formula	symmetry	functional	onset of direct absorption at 1 per μm [eV]	calculated onset above band gap [eV]	onset of direct absorption at 10 per μm [eV]	direct absorption at 589 nm [per μm]	efficiency of an ideal solar cell 0.5 μm thick by direct absorption [%]
Rb3AuCl2	I4/mmm, No. 139	r2SCAN+rVV10 shifted to the HSE06 gap	3.38	0.00	3.40	0.00	1.8
BiCdO2I	P21/m, No. 11	r2SCAN+rVV10 shifted to the HSE06 gap	3.43	0.33	3.77	0.00	1.4
Bi2MgHfO6	R3, No. 146	r2SCAN shifted to the HSE06 gap + spin-orbit coupling	3.87	0.07	3.94	0.00	0.1
Sr3LaRhO6	R-3c, No. 167	r2SCAN shifted to the HSE06 gap	3.87	0.13	4.17	0.00	0.1
Na2TlLaF8	Pmmm, No. 47	r2SCAN shifted to the HSE06 gap	5.29	0.28	5.70	0.00	0.0
K2AlCl4F	P4/mmm, No. 123	r2SCAN+rVV10 shifted to the HSE06 gap	6.85	0.57	8.33	0.00	0.0
KCdAsBr6	P312	r2SCAN+rVV10 shifted to the HSE06 gap	3.81	0.01	3.90	0.00	0.2
KAuBr2	R-3m, No. 166	r2SCAN shifted to the HSE06 gap + spin-orbit coupling	4.88	0.77	5.49	0.00	0.0
TlZnInF6	Imma, No. 74	r2SCAN shifted to the HSE06 gap	6.37	0.48	6.74	0.00	0.0
FePO4	I-4	r2SCAN+U shifted to the HSE06 gap	4.52	0.04	4.55	0.00	0.0
C4H14F6N8S2Si	P-1	r2SCAN+rVV10 shifted to the HSE06 gap	4.33	0.00	4.50	0.00	0.0
Na3OsH7	P42/mnm	r2SCAN shifted to the HSE06 gap	4.12	0.20	5.06	0.00	0.0